Simulation summary

| compound | case | theory | remark | a_iso(²⁷Al) [MHz] | ²⁷Al anisotropic hyperfine constant b (A∥ = a + 2b) [MHz] |
|---|---|---|---|---|---|
| sapphire (Al2O3) | H_i–O_i, charge 0, spin 1/2, about C1 symmetry, nucleus: Al with 6 O at 1.80 to 2.24 Å, 1.8 Å from the atom with the most spin | PBEsol on HSE06 geometries | this charge is never the stable one; the isotropic part lacks core polarization | -11.1 | 1.22 |
| AlN | P_Al defect, charge -3, spin 1/2, about C1 symmetry, nucleus: Al with 4 N at 1.85 to 1.90 Å, 5.64 Å from the atom with the most spin | DD-PBE0 on HSE06 geometries | this charge is never the stable one; rough, as it's sensitive to the k-mesh; the isotropic part lacks core polarization | 9.57 | 0.27 |